First-principles data

formula & system & theory & remark & result \\
\hline
polar Pca2₁ Hf$_{0.5}$Zr$_{0.5}$O$_{2}$ with cation-site fractions of 6.25% In and 6.25% Ta & stress-free, one quasi-random Hf14Zr14In2Ta2O64 cell, uniform polarization reversal with the polar and spacer layers swapping roles & r2SCAN+rVV10 & another path to the same state is lower & average volume per cation in the transition-state structure 35.53 Å3; computed band-gap energy (at the transition state) 4.63 eV \\
wurtzite AlN with 8.33% Mg and 8.33% Ti on the cation sublattice & (0001) film at 0% biaxial strain, one quasi-random Al40Mg4Ti4N48 cell, lowest unconstrained path found for polarization reversal in 48 formula units & r2SCAN+rVV10 & - & average volume per cation in the transition-state structure 21.67 Å3; transition-state c/a ratio 1.606; computed band-gap energy (at the transition state) 2.28 eV \\
polar orthorhombic (Pca21) Hf0.5Zr0.5O2 with In on 3.12% of the cation sites and Ta on 3.12% of the cation sites & stress-free, one quasi-random Hf15Zr15InTaO64 cell, uniform polarization reversal with oxygen crossing the cation planes, through Pbcm & r2SCAN+rVV10 & - & average volume per cation in the transition-state structure 32.64 Å3; computed band-gap energy (at the transition state) 4.30 eV \\
P42/nmc-phase Hf$_{0.5}$Zr$_{0.5}$O$_{2}$ whose cation sites are 12.5% In and whose O sites are 3.12% vacant, the vacancies compensating the dopant & stress-free, one quasi-random Hf14Zr14In4O62 cell & r2SCAN+rVV10 & - & crystal volume per cation-sublattice site 33.34 Å3 \\
polar Pca2₁ HfO$_{2}$ containing Dy on 12.5% of cation sites together with compensating O-site vacancies on 3.12% of O sites & stress-free, one quasi-random Hf28Dy4O62 cell, lowest unconstrained path found for polarization reversal in 32 formula units & r2SCAN+rVV10 & 4f levels left out & average volume per cation in the transition-state structure 33.88 Å3; computed band-gap energy (at the transition state) 4.48 eV \\
wurtzite AlN alloyed with Sc at 41.7% of the cation sites & stress-free, one quasi-random Al28Sc20N48 cell & r2SCAN+rVV10 & - & crystal volume per cation-sublattice site 23.58 Å3; c/a axial ratio 1.504; average internal parameter u 0.4005 \\
wurtzite ZnO alloyed with Mg at 50% of the cation sites & (0001) film at +1% biaxial strain, one quasi-random Zn24Mg24O48 cell & r2SCAN+rVV10 & - & crystal volume per cation-sublattice site 23.61 Å3; c/a axial ratio 1.546; average internal parameter u 0.3914; average in-plane normal stress, (σ$_{1}$ + σ$_{2}$)/2, tension positive 1.9 GPa \\
polar orthorhombic Hf$_{0.5}$Zr$_{0.5}$O$_{2}$ with both Ge substitution (3.12% of cation sites) and uncompensated O-site vacancies (1.56% of O sites) & stress-free, one quasi-random Zr16Hf15GeO63 cell & r2SCAN+rVV10 & - & crystal volume per cation-sublattice site 33.58 Å3; mean polar displacement of the anions from their fluorite sites 0.266 Å \\
wurtzite GaN with 25% Zn and 25% Zr on the cation sublattice & stress-free, one quasi-random Ga24Zn12Zr12N48 cell & r2SCAN+rVV10 & - & crystal volume per cation-sublattice site 24.78 Å3; c/a axial ratio 1.566; average internal parameter u 0.3883 \\
polar o-phase ZrO$_{2}$ with Si on 6.25% of cation sites, the dopants occupying neighbouring cation planes one after another, perpendicular to the Pca2_1 c axis & stress-free, Zr30Si2O64 cell & r2SCAN+rVV10 & - & crystal volume per cation-sublattice site 33.82 Å3; mean polar displacement of the anions from their fluorite sites 0.252 Å \\
wurtzite Ga$_{0.75}$Sc$_{0.25}$N alloyed with La at 12.5% of the cation sites & stress-free, one quasi-random Ga30Sc12La6N48 cell, uniform polarization reversal through the layered hexagonal structure & r2SCAN+rVV10 & - & average volume per cation in the transition-state structure 25.53 Å3; transition-state c/a ratio 1.345; computed band-gap energy (at the transition state) 1.63 eV \\
polar Pca2₁ Hf$_{0.5}$Zr$_{0.5}$O$_{2}$ containing Gd on 6.25% of cation sites together with compensating O-site vacancies on 1.56% of O sites & (111) film at +1% biaxial strain, one quasi-random Hf15Zr15Gd2O63 cell, uniform polarization reversal with the polar and spacer layers swapping roles & r2SCAN+rVV10 & 4f levels left out & average volume per cation in the transition-state structure 34.12 Å3; computed band-gap energy (at the transition state) 4.06 eV \\
Hf$_{0.5}$Zr$_{0.5}$O$_{2}$ in the polar orthorhombic phase (space group Pca2_1, No. 29) with uncompensated V_O on 1.56% of O sites & (001) film at +2% biaxial strain, one quasi-random Hf16Zr16O63 cell & r2SCAN+rVV10 & - & crystal volume per cation-sublattice site 34.37 Å3; mean polar displacement of the anions from their fluorite sites 0.276 Å; average in-plane normal stress, (σ$_{1}$ + σ$_{2}$)/2, tension positive 8.4 GPa \\
polar orthorhombic (Pca21) ZrO2 with In on 3.12% of the cation sites and Nb on 3.12% of the cation sites & stress-free, one quasi-random Zr30InNbO64 cell, uniform polarization reversal through the tetragonal structure & r2SCAN+rVV10 & - & average volume per cation in the transition-state structure 33.99 Å3; computed band-gap energy (at the transition state) 3.78 eV \\
wurtzite AlN with 16.7% Ga and 16.7% Gd on the cation sublattice & stress-free, one quasi-random Al32Ga8Gd8N48 cell & r2SCAN+rVV10 & - & crystal volume per cation-sublattice site 23.36 Å3; c/a axial ratio 1.587; average internal parameter u 0.3844 \\
wurtzite Al0.67Sc0.33N with Gd on 16.7% of the cation sites & stress-free, one quasi-random Al24Sc16Gd8N48 cell & r2SCAN+rVV10 & - & crystal volume per cation-sublattice site 25.36 Å3; c/a axial ratio 1.488; average internal parameter u 0.4048 \\